First-principles data

Hf2CSi (Pmn21), (100) slab, 4.8 Å film by DFT-PBEsol => nearest-neighbor distance averaged over all atoms 2.239 angstrom, separation of the film's two opposite outermost atomic planes 3.187 angstrom, closest atom–atom distance 2.034 angstrom
zinc-blende gallium(III) phosphide (F-43m), (110) slab, 3.8 Å film by DFT-PBEsol => nearest-neighbor distance averaged over all atoms 2.283 angstrom, separation of the film's two opposite outermost atomic planes 2.332 angstrom, closest atom–atom distance 2.283 angstrom
Ta3Se4S2, freestanding sheet by DFT-PBEsol => nearest-neighbor distance averaged over all atoms 2.510 angstrom, z_max − z_min of the atomic positions 3.350 angstrom, unit-cell parameter a 5.891 angstrom, b 10.20 angstrom, average distance between S and its 3 nearest neighbours 2.452 angstrom, average distance between Se and its 3 nearest neighbours 2.589 angstrom
HfTiN (Cmmm), (100) surface, 13.9 Å film by DFT-PBEsol => nearest-neighbor distance averaged over all atoms 2.108 angstrom, separation of the film's two opposite outermost atomic planes 12.93 angstrom, closest atom–atom distance 1.999 angstrom
SrPbF4 (R-3m), (11-20) surface, 4.1 Å film by DFT-PBEsol => nearest-neighbor distance averaged over all atoms 2.326 angstrom, separation of the film's two opposite outermost atomic planes 2.234 angstrom, closest atom–atom distance 2.281 angstrom
PbSn2SeTe2 (P3m1), (11-20) slab, 6.6 Å film by DFT-PBEsol => nearest-neighbor distance averaged over all atoms 2.822 angstrom, separation of the film's two opposite outermost atomic planes 4.444 angstrom, closest atom–atom distance 2.560 angstrom
HgCd2MgSe4 (Cm), (010) slab, 10.7 Å film by DFT-PBEsol => nearest-neighbor distance averaged over all atoms 2.578 angstrom, separation of the film's two opposite outermost atomic planes 9.087 angstrom, closest atom–atom distance 2.513 angstrom
HfAg2BaO4 (C2/m), (010) slab, 8.5 Å film by DFT-PBEsol => nearest-neighbor distance averaged over all atoms 2.080 angstrom, separation of the film's two opposite outermost atomic planes 7.572 angstrom, closest atom–atom distance 1.928 angstrom